Calculated properties

With HSE06, we obtain for Li3 O4 Sb1 in I4/mmm, tetragonal an energy of formation of -1.88 eV per atom.
Calculations on Bi1 Cs1 Na2 in R$\bar{3}$m, rhombohedral with HSEsol yield a mean electron mass of 0.07 electron masses.
Calculations on Ge2 O6 Ti1 in P$\bar{3}$1m, trigonal with MACE-MPA-0 (machine-learned potential) yield an energy of formation of -2.19 eV per atom.
With r²SCAN, we obtain for Al2 In3 P1 Sb4 in Cm, monoclinic (shear strain of +1.5% between the [010] and [001] directions) an energy relative to the unstrained cell of 0.539 meV/atom and a shear stress of 0.378 GPa.